First-principles data

PBEsol+D3 run on GeSi3O8 (C2) finished: me* = 0.68 m_e